First-principles data

At the ωB97X-D3(BJ) level, the reaction of VOCl3 with SiHCl3 to form VO(SiCl3)Cl2 and HCl in the gas phase shows a V–Cl interatomic distance for the bond that reacts in the first reactant of 2.12 angstrom, a Mayer bond order of the first reactant's reacting vanadium–chlorine bond of 1.12, an atomic charge of V in the first reactant from Hirshfeld population analysis of 0.45 e, a R_H–Si (reacting bond in reactant 2) of 1.47 angstrom and a Mayer bond order (MBO) of the reactive H–Si bond in the second reactant of 0.94.